When Y6BSe5 (C2/m) is calculated with DFT-r2SCAN, the number of electrons in occupied 4d states per Y atom is 2.0, the number of electrons in occupied 2p states per B atom is 2.7, the centre of gravity of the occupied B 2p states with respect to the Fermi energy is -1.68 eV, the number of electrons in occupied 4p states per Se atom is 4.7 and the centre of gravity of the occupied Se 4p states with respect to the Fermi energy is -4.85 eV. We ran DFT-r2SCAN on Ca2Pd12Si7 (P-3) and found that its number of electrons in occupied 4d states per Pd atom is 9.3, its centre of gravity of the occupied Pd 4d states with respect to the Fermi energy is -3.85 eV, its number of electrons in occupied 3p states per Si atom is 2.9 and its centre of gravity of the occupied Si 3p states with respect to the Fermi energy is -3.94 eV. When Na3Bi3PaSe8 (R-3m) is calculated with r²SCAN+rVV10, the number of electrons in occupied 4p states per Se atom is 4.7 and the VBM-referenced center of mass of the occupied Se 4p partial DOS is -3.19 eV. When CrAsO4 (Imma) is calculated with r²SCAN+U, the number of electrons in occupied 2p states per O atom is 5.0 and the VBM-referenced center of mass of the occupied O 2p partial DOS is -3.35 eV. We ran r²SCAN+U+rVV10 on Rb2VCl5 (Fmm2) and found that its number of electrons in occupied 4p states per Rb atom is 6.0, its VBM-referenced center of mass of the occupied Rb 4p partial DOS is -9.74 eV, its number of electrons in occupied 3d states per V atom is 3.4, its VBM-referenced center of mass of the occupied V 3d partial DOS is -1.93 eV, its number of electrons in occupied 3p states per Cl atom is 5.6 and its VBM-referenced center of mass of the occupied Cl 3p partial DOS is -2.55 eV. When MgTi2FeIr2Ga2 (P-4m2) is calculated with DFT-r2SCAN, the number of electrons in occupied 3d states per Ti atom is 3.0, the centre of gravity of the occupied Ti 3d states with respect to the Fermi energy is -2.24 eV, the number of electrons in occupied 3d states per Fe atom is 6.8, the centre of gravity of the occupied Fe 3d states with respect to the Fermi energy is -2.28 eV, the number of electrons in occupied 5d states per Ir atom is 8.1 and the centre of gravity of the occupied Ir 5d states with respect to the Fermi energy is -3.28 eV. When KAgMnCl4 (P21/m) is calculated with r²SCAN+U+rVV10, the number of electrons in occupied 3p states per Cl atom is 5.6 and the VBM-referenced center of mass of the occupied Cl 3p partial DOS is -2.33 eV. We ran DFT-r2SCAN on Y3Ni8Pt (R3m) and found that its number of electrons in occupied 4d states per Y atom is 2.4, its centre of gravity of the occupied Y 4d states with respect to the Fermi energy is -2.63 eV, its number of electrons in occupied 3d states per Ni atom is 8.8, its centre of gravity of the occupied Ni 3d states with respect to the Fermi energy is -1.77 eV, its number of electrons in occupied 5d states per Pt atom is 9.1 and its centre of gravity of the occupied Pt 5d states with respect to the Fermi energy is -2.92 eV. When AlTi4Se4S4 (F-43m) is calculated with DFT-r2SCAN, the number of electrons in occupied 3p states per Al atom is 1.6, the number of electrons in occupied 3d states per Ti atom is 2.7, the VBM-referenced center of mass of the occupied Ti 3d partial DOS is -2.82 eV, the number of electrons in occupied 4p states per Se atom is 4.7, the VBM-referenced center of mass of the occupied Se 4p partial DOS is -3.25 eV and the number of electrons in occupied 3p states per S atom is 4.5. When NpGa4 (Imma) is calculated with DFT-r2SCAN, the number of electrons in occupied 4p states per Ga atom is 1.8 and the centre of gravity of the occupied Ga 4p states with respect to the Fermi energy is -3.54 eV. When Mn2ZrF8 (I-4) is calculated with r²SCAN+U, the number of electrons in occupied 3d states per Mn atom is 5.1, the VBM-referenced center of mass of the occupied Mn 3d partial DOS is -1.53 eV, the number of electrons in occupied 4d states per Zr atom is 1.5, the VBM-referenced center of mass of the occupied Zr 4d partial DOS is -5.42 eV, the number of electrons in occupied 2p states per F atom is 5.6 and the VBM-referenced center of mass of the occupied F 2p partial DOS is -4.19 eV. When Gd(OH)Se (P21/m) is calculated with DFT-r2SCAN, the number of electrons in occupied 5d states per Gd atom is 1.5, the VBM-referenced center of mass of the occupied Gd 5d partial DOS is -3.43 eV, the number of electrons in occupied 4f states per Gd atom is 7.1, the VBM-referenced center of mass of the occupied Gd 4f partial DOS is -4.37 eV, the number of electrons in occupied 2p states per O atom is 4.9 and the VBM-referenced center of mass of the occupied O 2p partial DOS is -4.82 eV. We ran DFT-r2SCAN on Mg2CoSi2 (C2/m) and found that its number of electrons in occupied 3d states per Co atom is 8.2, its centre of gravity of the occupied Co 3d states with respect to the Fermi energy is -1.95 eV, its number of electrons in occupied 3p states per Si atom is 3.6 and its centre of gravity of the occupied Si 3p states with respect to the Fermi energy is -3.56 eV. When SrFe2F6 (C2/m) is calculated with r²SCAN+U, the number of electrons in occupied 3d states per Fe atom is 6.1, the VBM-referenced center of mass of the occupied Fe 3d partial DOS is -3.42 eV, the number of electrons in occupied 2p states per F atom is 5.8 and the VBM-referenced center of mass of the occupied F 2p partial DOS is -5.35 eV. When Rb2Hg2TeO6 (C2/m) is calculated with DFT-r2SCAN, the number of electrons in occupied 4p states per Rb atom is 6.0, the VBM-referenced center of mass of the occupied Rb 4p partial DOS is -10.19 eV, the number of electrons in occupied 5d states per Hg atom is 9.9, the VBM-referenced center of mass of the occupied Hg 5d partial DOS is -5.49 eV, the number of electrons in occupied 5s states per Te atom is 0.7 and the VBM-referenced center of mass of the occupied Te 5s partial DOS is -9.51 eV. We ran r²SCAN+rVV10 on C22H28I4N4O2PtS2 (P-1) and found that its number of electrons in occupied 2p states per C atom is 2.7, its VBM-referenced center of mass of the occupied C 2p partial DOS is -5.21 eV, its number of electrons in occupied 2p states per O atom is 4.6, its VBM-referenced center of mass of the occupied O 2p partial DOS is -4.16 eV, its number of electrons in occupied 3p states per S atom is 4.2 and its VBM-referenced center of mass of the occupied S 3p partial DOS is -3.00 eV. When Pt3Cu2 (R-3m) is calculated with DFT-r2SCAN, the number of electrons in occupied 5d states per Pt atom is 9.0, the centre of gravity of the occupied Pt 5d states with respect to the Fermi energy is -3.35 eV, the number of electrons in occupied 3d states per Cu atom is 9.8 and the centre of gravity of the occupied Cu 3d states with respect to the Fermi energy is -2.25 eV. When NiIrPt (P4/nmm) is calculated with DFT-r2SCAN, the number of electrons in occupied 3d states per Ni atom is 8.7, the centre of gravity of the occupied Ni 3d states with respect to the Fermi energy is -2.08 eV, the number of electrons in occupied 5d states per Ir atom is 7.9, the centre of gravity of the occupied Ir 5d states with respect to the Fermi energy is -3.71 eV, the number of electrons in occupied 5d states per Pt atom is 9.0 and the centre of gravity of the occupied Pt 5d states with respect to the Fermi energy is -3.44 eV. We ran DFT-r2SCAN on Ba2Pd6GaSn (C2/m) and found that its number of electrons in occupied 4p states per Ga atom is 2.3, its centre of gravity of the occupied Ga 4p states with respect to the Fermi energy is -2.71 eV, its number of electrons in occupied 5s states per Sn atom is 1.4, its centre of gravity of the occupied Sn 5s states with respect to the Fermi energy is -8.01 eV, its number of electrons in occupied 5p states per Sn atom is 2.9 and its centre of gravity of the occupied Sn 5p states with respect to the Fermi energy is -2.91 eV. When Cs3CoBr5 (I4/mcm) is calculated with r²SCAN+U+rVV10, the number of electrons in occupied 5p states per Cs atom is 6.0, the VBM-referenced center of mass of the occupied Cs 5p partial DOS is -6.69 eV, the number of electrons in occupied 3d states per Co atom is 7.3, the VBM-referenced center of mass of the occupied Co 3d partial DOS is -3.21 eV, the number of electrons in occupied 4p states per Br atom is 5.7 and the VBM-referenced center of mass of the occupied Br 4p partial DOS is -1.20 eV. When C12H9Cl4N2O2 (P-1) is calculated with r²SCAN+rVV10, the number of electrons in occupied 2p states per N atom is 3.2, the VBM-referenced center of mass of the occupied N 2p partial DOS is -6.39 eV, the number of electrons in occupied 3p states per Cl atom is 5.0 and the VBM-referenced center of mass of the occupied Cl 3p partial DOS is -4.42 eV. When Pd6Cu3In (P21/m) is calculated with DFT-r2SCAN, the number of electrons in occupied 4d states per Pd atom is 9.4, the centre of gravity of the occupied Pd 4d states with respect to the Fermi energy is -2.58 eV, the number of electrons in occupied 3d states per Cu atom is 9.8, the centre of gravity of the occupied Cu 3d states with respect to the Fermi energy is -2.03 eV, the number of electrons in occupied 5s states per In atom is 1.1 and the centre of gravity of the occupied In 5s states with respect to the Fermi energy is -6.31 eV. We ran r²SCAN+rVV10 on Fr8I3Br4 (C2/m) and found that its number of electrons in occupied 5p states per I atom is 5.7, its centre of gravity of the occupied I 5p states with respect to the Fermi energy is -4.11 eV, its number of electrons in occupied 4p states per Br atom is 5.8 and its centre of gravity of the occupied Br 4p states with respect to the Fermi energy is -4.38 eV. When CeNbN3 (P21/m) is calculated with DFT-r2SCAN, the number of electrons in occupied 2p states per N atom is 3.9 and the VBM-referenced center of mass of the occupied N 2p partial DOS is -2.36 eV. We ran DFT-r2SCAN on PrAuPb (P63/mmc) and found that its number of electrons in occupied 6p states per Pb atom is 3.1 and its centre of gravity of the occupied Pb 6p states with respect to the Fermi energy is -2.46 eV. When Li2AgPuCl6 (R3) is calculated with r²SCAN+U, the number of electrons in occupied 4d states per Ag atom is 9.9, the VBM-referenced center of mass of the occupied Ag 4d partial DOS is -1.80 eV, the number of electrons in occupied 6d states per Pu atom is 1.8, the number of electrons in occupied 5f states per Pu atom is 5.2, the VBM-referenced center of mass of the occupied Pu 5f partial DOS is -0.54 eV and the number of electrons in occupied 3p states per Cl atom is 5.5. We ran r²SCAN+rVV10 on C8H5CrNO3 (P21/c) and found that its number of electrons in occupied 2p states per C atom is 2.6, its VBM-referenced center of mass of the occupied C 2p partial DOS is -5.72 eV, its number of electrons in occupied 2p states per O atom is 4.5 and its VBM-referenced center of mass of the occupied O 2p partial DOS is -5.95 eV. We ran DFT-r2SCAN on K2ThSi3O9 (P63/m) and found that its number of electrons in occupied 3p states per K atom is 6.0, its VBM-referenced center of mass of the occupied K 3p partial DOS is -11.61 eV, its number of electrons in occupied 6d states per Th atom is 1.4, its VBM-referenced center of mass of the occupied Th 6d partial DOS is -2.76 eV, its number of electrons in occupied 5f states per Th atom is 0.6 and its VBM-referenced center of mass of the occupied Th 5f partial DOS is -1.60 eV. We ran r²SCAN+U on Tl2MgNp3O12 (P-1) and found that its number of electrons in occupied 6s states per Tl atom is 1.9, its VBM-referenced center of mass of the occupied Tl 6s partial DOS is -3.24 eV, its number of electrons in occupied 6p states per Tl atom is 0.4, its VBM-referenced center of mass of the occupied Tl 6p partial DOS is -2.75 eV, its number of electrons in occupied 6d states per Np atom is 1.7 and its VBM-referenced center of mass of the occupied Np 6d partial DOS is -3.67 eV. We ran DFT-r2SCAN on Ba2InZrO6 (Fm-3m) and found that its number of electrons in occupied 5p states per Ba atom is 5.9, its centre of gravity of the occupied Ba 5p states with respect to the Fermi energy is -10.52 eV, its number of electrons in occupied 5s states per In atom is 0.5, its centre of gravity of the occupied In 5s states with respect to the Fermi energy is -4.81 eV, its number of electrons in occupied 5p states per In atom is 0.7 and its centre of gravity of the occupied In 5p states with respect to the Fermi energy is -2.92 eV. We ran r²SCAN+rVV10 on C12H10N2S2 (P21) and found that its number of electrons in occupied 3p states per S atom is 3.7 and its VBM-referenced center of mass of the occupied S 3p partial DOS is -3.33 eV. We ran DFT-r2SCAN on MgMnCu4Al2 (I41/amd) and found that its number of electrons in occupied 3d states per Mn atom is 5.6, its centre of gravity of the occupied Mn 3d states with respect to the Fermi energy is -3.13 eV, its number of electrons in occupied 3d states per Cu atom is 9.8, its centre of gravity of the occupied Cu 3d states with respect to the Fermi energy is -3.73 eV, its number of electrons in occupied 3p states per Al atom is 3.1 and its centre of gravity of the occupied Al 3p states with respect to the Fermi energy is -3.57 eV.